Calculated properties

[DD-r2SCAN] α-quartz SiO2 (P3221), P on Si's site next to Sn on Si's site, net spin 1 μB at charge 0 and 0 μB at charge -1, in a metastable form at charge 0 (remark: such values missed their lab check): vertical emission energy for radiative capture of an electron by the defect in charge state 0 = 1.72 eV, vertical defect-to-conduction-band transition energy, initial charge -1 = 5.46 eV, vertical emission energy for radiative hole capture at charge state -1 = 5.12 eV, vertical optical ionization energy, hole to the valence band, initial charge state 0 = 8.86 eV
[DFT (r2SCAN)] cubic ZnS, Cr replacing Zn, total spin moment of 4 μB in the 0 charge state and 5 μB in the -1 charge state (remark: such energies were too low in their lab check): vertical emission energy for radiative capture of an electron by the defect in charge state 0 = 0.33 eV, vertical defect-to-conduction-band transition energy, initial charge -1 = 0.85 eV, vertical emission energy for radiative hole capture at charge state -1 = 1.86 eV, vertical optical ionization energy, hole to the valence band, initial charge state 0 = 2.38 eV
[DFT (r2SCAN)] cubic Y2O3 (Ia-3), Cu on Y's site, on the Y site with 6 O neighbours at a mean 2.28 Å, net spin 1 μB at charge -1 and 0 μB at charge -2 (remark: it has rearranged away from the named sites; the host also self-traps holes; such energies were too low in their lab check): vertical emission energy for radiative hole capture at charge state -2 = 1.25 eV, vertical optical ionization energy, hole to the valence band, initial charge state -1 = 4.15 eV
[DFT (r2SCAN)] 4H-SiC (P6_3mc), pair made of Ge replacing Si and a Si-site vacancy, at two h-type Si lattice sites, spin moment 2 μB in the 0 charge state and 3 μB in the -1 charge state, the 0 state being metastable rather than the lowest-energy form (remark: the same atoms are lower as another defect; may be a broken-symmetry spin state; the pair isn't bound at some charges; such energies were too low in their lab check): vertical emission energy for radiative capture of an electron by the defect in charge state 0 = 1.52 eV, vertical defect-to-conduction-band transition energy, initial charge -1 = 1.95 eV, vertical emission energy for radiative hole capture at charge state -1 = 0.66 eV, vertical optical ionization energy, hole to the valence band, initial charge state 0 = 1.09 eV
[DFT (r2SCAN)] β-Si3N4, pair made of P replacing Si and a N-site vacancy, 3-fold Si-coordinated N site, mean distance 1.74 Å, total magnetic moment 0 μB for q = +2 and 1 μB for q = +1 (remark: one charge is never the lowest (negative U); such energies were too low in their lab check): vertical emission energy for radiative capture of an electron by the defect in charge state +2 = 2.66 eV, vertical optical ionization energy, hole to the valence band, initial charge state +2 = 2.33 eV
[hybrid DFT (HSE06)] bixbyite In2O3 (Ia-3), pair made of Sn replacing In and an O-site vacancy, 6-fold O-coordinated In site, mean distance 2.19 Å, total magnetic moment 1 μB for q = +2 and 0 μB for q = +1 (remark: one charge is never the lowest (negative U); the pair isn't bound at some charges; the host also self-traps holes; such energies were too low in their lab check): vertical emission energy for radiative hole capture at charge state +1 = 1.20 eV
[DD-r2SCAN] β-Ga2O3, vanadium replacing Ga, 6-fold O-coordinated Ga site, mean distance 2.00 Å, total magnetic moment 1 μB for q = +1 and 2 μB for q = 0 (remark: the host also self-traps holes; such values missed their lab check): vertical emission energy for radiative hole capture at charge state 0 = 1.64 eV, vertical optical ionization energy, hole to the valence band, initial charge state +1 = 3.78 eV
[hybrid DFT (HSE06)] Si, pair made of a substitutional Se atom and a substitutional Sn atom, total spin moment of 1 μB in the +1 charge state and 0 μB in the 0 charge state (remark: such energies were too low in their lab check): vertical emission energy for radiative capture of an electron by the defect in charge state +1 = 0.17 eV, vertical defect-to-conduction-band transition energy, initial charge 0 = 0.21 eV, vertical emission energy for radiative hole capture at charge state 0 = 0.93 eV, vertical optical ionization energy, hole to the valence band, initial charge state +1 = 0.96 eV